Formula  Space group  System  Functional  Remark  Energy relative to the ordered P21/c structure [meV per atom]
FePdSe4  P-1  -  r2SCAN+rVV10  doubtful: it includes the strain energy of another functional's geometry  4.602
ordered Sn$_{0.5}$Ge$_{0.5}$Se  #26  -  MACE-MPA-0 (machine-learned potential)  doubtful: it includes the strain energy of another functional's geometry  3.843
TiTaO4  P21212  -  SevenNet-0 (machine-learned potential)  -  3.099
CaMgO4  P21/c  P-1 order with 67% unlike pairs  hybrid DFT (HSE06)  -  0.004